Computed values

## perovskite SrTiO3/CaHfO3 (111) superlattice, repeating sequence of 3 then 1 cation planes, unstressed cell
r2SCAN+rVV10 results
remark: not checked against measurements
energy relative to 0.75 perovskite SrTiO3 + 0.25 perovskite CaHfO3: 102.6 meV per formula unit